| Formula | Symmetry | Functional | Surface energy [J m-2] |
|---|---|---|---|
| (0001) Zr15WO9N16 surface | R3 | PBEsol | 1.25 |
| (101) lithium iron dioxide surface | Pnma | r2SCAN | 1.05 |